Q: What does r²SCAN+D3(BJ) give for CTe2 (#64) (remark: without LO-TO splitting)?
A: The top zone-centre optical mode is 1101 cm-1.

Task: estimate the MACE-MPA-0 (machine-learned potential) result for HfZrTiO6 (#156) (remark: without LO-TO splitting).
Answer: top zone-centre optical mode 632 cm-1